RbSnCl3 (space group Pnma, No. 62)
functional: G0W0 from r2SCAN, before the exciton
calculated band gap by G0W0, before the exciton: 2.97 eV